Computed values

Q: What does r²SCAN give for Au3In2 [P-3m1]?
A: The interband part of Im ε(ω) at a photon energy of 3 eV is 7.5 and the interband part of Im ε(ω) at a photon energy of 5 eV is 3.6.

Q: What does r²SCAN give for Y4C2O [Imma]?
A: The interband part of Im ε(ω) at a photon energy of 3 eV is 6.2 and the interband part of Im ε(ω) at a photon energy of 5 eV is 5.2.

Task: estimate the r²SCAN result for Ba2Au4GaSi3 [P-4m2, no. 115].
Answer: interband part of Im ε(ω) at a photon energy of 3 eV 9.0 and interband part of Im ε(ω) at a photon energy of 5 eV 6.3

Q: What does r2SCAN+rVV10 give for RhBi3 [Im-3, no. 204]?
A: The interband part of Im ε(ω) at a photon energy of 3 eV is 15 and the interband part of Im ε(ω) at a photon energy of 5 eV is 6.2.